{"compound": "cubic gallium monoarsenide", "system": "titanium replacing gallium, q = -1, 2 unpaired spins, without phonon-carrier scattering", "method": "r2SCAN + T-matrix and Boltzmann transport", "remark": "this method missed its lab check on dopants that give free carriers; the defect's scattering is probably a little low; leaves out scattering by the defect's spin or reorientation", "defect concentration for a 10% reduction in lattice thermal conductivity at 300 K [cm⁻³]": 1.9e+19, "defect concentration for a 50% reduction in lattice thermal conductivity at 300 K [cm⁻³]": 3e+20}
{"compound": "3C-SiC", "space_group": "F-43m", "system": "S on C's site, charge +1, 1 unpaired electron, no free-carrier scattering", "method": "r2SCAN + T-matrix and Boltzmann transport", "remark": "this method missed its lab check on dopants that give free carriers; the defect's scattering is probably a little low; leaves out scattering by the defect's spin or reorientation; may not be converged in the phonon mesh; sensitive to a small gap between the defect's levels", "defect concentration for a 10% reduction in lattice thermal conductivity at 300 K [cm⁻³]": 7.9e+18, "defect concentration for a 50% reduction in lattice thermal conductivity at 300 K [cm⁻³]": 2.1e+20}
{"compound": "wurtzite BeO", "space_group": "P63mc", "system": "Sb on Be's site, charge +3, no free-carrier scattering, averaged over directions", "method": "r2SCAN + T-matrix and Boltzmann transport", "remark": "this method missed its lab check on dopants that give free carriers; the defect's scattering is probably a little low; its structure depends on the supercell's size", "defect concentration for a 10% reduction in lattice thermal conductivity at 300 K [cm⁻³]": 3e+18, "defect concentration for a 50% reduction in lattice thermal conductivity at 300 K [cm⁻³]": 3.7e+19}
{"compound": "beta-gallium sesquioxide", "space_group": "C2/m, No. 12", "system": "zinc interstitial, direction-averaged, defect charge +2, carrier-phonon scattering not included", "method": "PBEsol (partly with r2SCAN force constants) + T-matrix and Boltzmann transport", "remark": "the same calculation in r2SCAN missed its lab check on dopants that give free carriers; the defect's scattering is probably a little low", "defect concentration for a 10% reduction in lattice thermal conductivity at 300 K [cm⁻³]": 2.3e+19, "defect concentration for a 50% reduction in lattice thermal conductivity at 300 K [cm⁻³]": 3.9e+20}
{"compound": "wurtzite gallium mononitride", "system": "sodium interstitial, direction-averaged, defect charge +1, carrier-phonon scattering not included", "method": "r2SCAN + T-matrix and Boltzmann transport", "remark": "this method missed its lab check on dopants that give free carriers; the defect's scattering is probably a little low", "defect concentration for a 10% reduction in lattice thermal conductivity at 300 K [cm⁻³]": 8.7e+18, "defect concentration for a 50% reduction in lattice thermal conductivity at 300 K [cm⁻³]": 2e+20}
{"compound": "α-aluminum(III) oxide", "space_group": "R-3c, No. 167", "system": "fluorine interstitial, direction-averaged, defect charge +1, carrier-phonon scattering not included", "method": "r2SCAN + T-matrix and Boltzmann transport", "remark": "this method missed its lab check on dopants that give free carriers; the defect's scattering is probably a little low; may not be converged in the phonon mesh", "defect concentration for a 10% reduction in lattice thermal conductivity at 300 K [cm⁻³]": 2.9e+19, "defect concentration for a 50% reduction in lattice thermal conductivity at 300 K [cm⁻³]": 4.2e+20}